Simulation summary

| compound | symmetry | method | result |
|---|---|---|---|
| CaGa2PdZn | I-4m2 | DFT-r2SCAN | Ca 3d projected DOS at the Fermi level (states/eV per Ca atom) 0.43; Pd 4d projected DOS at the Fermi level (states/eV per Pd atom) 0.27; Zn 3d projected DOS at the Fermi level (states/eV per Zn atom) 0.016; Ga 4s projected DOS at the Fermi level (states/eV per Ga atom) 0.058; Ga 4p projected DOS at the Fermi level (states/eV per Ga atom) 0.56 |
| Ba3Mn2MoO9 | P-3m1 | r2SCAN+U | Ba 5d projected DOS at the Fermi level (states/eV per Ba atom) 0.00; Mn 3d projected DOS at the Fermi level (states/eV per Mn atom) 0.11; Mo 4d projected DOS at the Fermi level (states/eV per Mo atom) 0.009; O 2p projected DOS at the Fermi level (states/eV per O atom) 0.021 |
| AlGa3Zn4 | C2/m | DFT-r2SCAN | Zn 3d projected DOS at the Fermi level (states/eV per Zn atom) 0.009; Ga 4s projected DOS at the Fermi level (states/eV per Ga atom) 0.076; Ga 4p projected DOS at the Fermi level (states/eV per Ga atom) 0.33; Al 3p projected DOS at the Fermi level (states/eV per Al atom) 0.29 |
| Ir2Sc2Zr | P-3m1 | DFT-r2SCAN | Sc 3d projected DOS at the Fermi level (states/eV per Sc atom) 0.45; Zr 4d projected DOS at the Fermi level (states/eV per Zr atom) 0.69; Ir 5d projected DOS at the Fermi level (states/eV per Ir atom) 0.14 |
| La2Se9U2 | Pmma | r2SCAN+rVV10 | La 5d projected DOS at the Fermi level (states/eV per La atom) 0.025; La 4f projected DOS at the Fermi level (states/eV per La atom) 0.018; U 6d projected DOS at the Fermi level (states/eV per U atom) 0.043; U 5f projected DOS at the Fermi level (states/eV per U atom) 0.66; Se 4p projected DOS at the Fermi level (states/eV per Se atom) 0.11 |
| Ca3GaGe2 | Pnma | DFT-r2SCAN | Ca 3d projected DOS at the Fermi level (states/eV per Ca atom) 0.44; Ga 4s projected DOS at the Fermi level (states/eV per Ga atom) 0.032; Ga 4p projected DOS at the Fermi level (states/eV per Ga atom) 0.46; Ge 4s projected DOS at the Fermi level (states/eV per Ge atom) 0.012; Ge 4p projected DOS at the Fermi level (states/eV per Ge atom) 0.47 |
| VCr6Mn2 | C2/m | DFT-r2SCAN | V 3d projected DOS at the Fermi level (states/eV per V atom) 0.71; Cr 3d projected DOS at the Fermi level (states/eV per Cr atom) 0.48; Mn 3d projected DOS at the Fermi level (states/eV per Mn atom) 0.49 |
| La3Si4 | Immm | DFT-r2SCAN | La 5d projected DOS at the Fermi level (states/eV per La atom) 0.65; La 4f projected DOS at the Fermi level (states/eV per La atom) 0.11; Si 3p projected DOS at the Fermi level (states/eV per Si atom) 0.25 |
| In2Pt8Sb | P4/mmm | DFT-r2SCAN | Pt 5d projected DOS at the Fermi level (states/eV per Pt atom) 0.54; In 5s projected DOS at the Fermi level (states/eV per In atom) 0.11; In 5p projected DOS at the Fermi level (states/eV per In atom) 0.092; Sb 5s projected DOS at the Fermi level (states/eV per Sb atom) 0.014; Sb 5p projected DOS at the Fermi level (states/eV per Sb atom) 0.21 |
| HoGa3 | Pm-3m | DFT-r2SCAN | Ho 5d projected DOS at the Fermi level (states/eV per Ho atom) 0.44; Ga 4s projected DOS at the Fermi level (states/eV per Ga atom) 0.12; Ga 4p projected DOS at the Fermi level (states/eV per Ga atom) 0.27 |
| Rh2S9Ti4 | P-3c1 | DFT-r2SCAN | Rh 4d projected DOS at the Fermi level (states/eV per Rh atom) 0.56; Ti 3d projected DOS at the Fermi level (states/eV per Ti atom) 1.02; S 3p projected DOS at the Fermi level (states/eV per S atom) 0.13 |
| Mn4GaGe3 | R3 | DFT-r2SCAN | Mn 3d projected DOS at the Fermi level (states/eV per Mn atom) 0.74; Ga 4s projected DOS at the Fermi level (states/eV per Ga atom) 0.051; Ga 4p projected DOS at the Fermi level (states/eV per Ga atom) 0.27; Ge 4s projected DOS at the Fermi level (states/eV per Ge atom) 0.039; Ge 4p projected DOS at the Fermi level (states/eV per Ge atom) 0.25 |
| C5CrTi4 | R-3m | DFT-r2SCAN | Ti 3d projected DOS at the Fermi level (states/eV per Ti atom) 0.23; Cr 3d projected DOS at the Fermi level (states/eV per Cr atom) 0.82; C 2p projected DOS at the Fermi level (states/eV per C atom) 0.19 |
| BaGa2Mg | Pnma | DFT-r2SCAN | Ba 5d projected DOS at the Fermi level (states/eV per Ba atom) 0.61; Ga 4s projected DOS at the Fermi level (states/eV per Ga atom) 0.024; Ga 4p projected DOS at the Fermi level (states/eV per Ga atom) 0.69 |
| Pt4Sn | I4/m | DFT-r2SCAN | Pt 5d projected DOS at the Fermi level (states/eV per Pt atom) 0.63; Sn 5s projected DOS at the Fermi level (states/eV per Sn atom) 0.060; Sn 5p projected DOS at the Fermi level (states/eV per Sn atom) 0.27 |
| AsP2Sb3Th6 | C2/m | r2SCAN+rVV10 | P 3p projected DOS at the Fermi level (states/eV per P atom) 0.037 |
| Ba3Mg4Si4 | Immm | DFT-r2SCAN | Ba 5d projected DOS at the Fermi level (states/eV per Ba atom) 0.093; Si 3p projected DOS at the Fermi level (states/eV per Si atom) 0.076 |
| Ag3MgSc2 | P-3m1 | DFT-r2SCAN | Sc 3d projected DOS at the Fermi level (states/eV per Sc atom) 1.15; Ag 4d projected DOS at the Fermi level (states/eV per Ag atom) 0.058 |
| Mn3Se4 | P-1 | DFT-r2SCAN | Mn 3d projected DOS at the Fermi level (states/eV per Mn atom) 0.081; Se 4p projected DOS at the Fermi level (states/eV per Se atom) 0.13 |
| Hf3Pd2Al4 | C2/m | DFT-r2SCAN | Hf 5d projected DOS at the Fermi level (states/eV per Hf atom) 0.99; Pd 4d projected DOS at the Fermi level (states/eV per Pd atom) 0.34; Al 3p projected DOS at the Fermi level (states/eV per Al atom) 0.25 |
| Ga2PPd8 | C2/m | DFT-r2SCAN | Pd 4d projected DOS at the Fermi level (states/eV per Pd atom) 0.22; Ga 4s projected DOS at the Fermi level (states/eV per Ga atom) 0.053; Ga 4p projected DOS at the Fermi level (states/eV per Ga atom) 0.28; P 3p projected DOS at the Fermi level (states/eV per P atom) 0.36 |
| Rh8SbTe2 | Immm | DFT-r2SCAN | Rh 4d projected DOS at the Fermi level (states/eV per Rh atom) 1.07; Sb 5s projected DOS at the Fermi level (states/eV per Sb atom) 0.031; Sb 5p projected DOS at the Fermi level (states/eV per Sb atom) 0.11; Te 5s projected DOS at the Fermi level (states/eV per Te atom) 0.018; Te 5p projected DOS at the Fermi level (states/eV per Te atom) 0.19 |
| LaRuSbO | P4/nmm | DFT-r2SCAN | La 5d projected DOS at the Fermi level (states/eV per La atom) 0.066; La 4f projected DOS at the Fermi level (states/eV per La atom) 0.015; Ru 4d projected DOS at the Fermi level (states/eV per Ru atom) 0.87; Sb 5s projected DOS at the Fermi level (states/eV per Sb atom) 0.003; Sb 5p projected DOS at the Fermi level (states/eV per Sb atom) 0.14; O 2p projected DOS at the Fermi level (states/eV per O atom) 0.013 |
| BaInMg4 | Cmcm | DFT-r2SCAN | Ba 5d projected DOS at the Fermi level (states/eV per Ba atom) 1.16; In 5s projected DOS at the Fermi level (states/eV per In atom) 0.024; In 5p projected DOS at the Fermi level (states/eV per In atom) 0.65 |
| Co2ScSi4 | Pnma | DFT-r2SCAN | Sc 3d projected DOS at the Fermi level (states/eV per Sc atom) 0.34; Co 3d projected DOS at the Fermi level (states/eV per Co atom) 0.29; Si 3p projected DOS at the Fermi level (states/eV per Si atom) 0.14 |
| Ca2In3Si2 | C2/m | DFT-r2SCAN | Ca 3d projected DOS at the Fermi level (states/eV per Ca atom) 0.31; In 5s projected DOS at the Fermi level (states/eV per In atom) 0.10; In 5p projected DOS at the Fermi level (states/eV per In atom) 0.24; Si 3p projected DOS at the Fermi level (states/eV per Si atom) 0.25 |
| Ag2LaMg3 | P6/mmm | DFT-r2SCAN | La 5d projected DOS at the Fermi level (states/eV per La atom) 1.66; La 4f projected DOS at the Fermi level (states/eV per La atom) 0.13; Ag 4d projected DOS at the Fermi level (states/eV per Ag atom) 0.032 |
| CVW | P3m1 | DFT-r2SCAN | V 3d projected DOS at the Fermi level (states/eV per V atom) 0.80; W 5d projected DOS at the Fermi level (states/eV per W atom) 0.48; C 2p projected DOS at the Fermi level (states/eV per C atom) 0.048 |
| CuIr2Mg8 | C2/m | DFT-r2SCAN | Ir 5d projected DOS at the Fermi level (states/eV per Ir atom) 0.36; Cu 3d projected DOS at the Fermi level (states/eV per Cu atom) 0.051 |
| BLa2MnPt6 | R-3m | DFT-r2SCAN | La 5d projected DOS at the Fermi level (states/eV per La atom) 0.42; La 4f projected DOS at the Fermi level (states/eV per La atom) 0.045; Mn 3d projected DOS at the Fermi level (states/eV per Mn atom) 0.27; Pt 5d projected DOS at the Fermi level (states/eV per Pt atom) 0.14; B 2p projected DOS at the Fermi level (states/eV per B atom) 0.34 |
| HI2 | C2/m | r2SCAN+rVV10 | H 1s projected DOS at the Fermi level (states/eV per H atom) 0.00; I 5p projected DOS at the Fermi level (states/eV per I atom) 0.25 |
| Ba4C5Ni3 | C2/m | DFT-r2SCAN | Ba 5d projected DOS at the Fermi level (states/eV per Ba atom) 0.44; Ni 3d projected DOS at the Fermi level (states/eV per Ni atom) 0.30; C 2p projected DOS at the Fermi level (states/eV per C atom) 0.12 |